DFT results

| crystal | symmetry | functional | ΔE_f [eV/atom] |
|---|---|---|---|
| CaInAlF6 | P312 | WC | -3.2 |
| ordered Ti2Ge0.5Si0.5 | I422 | r2SCAN | -0.7 |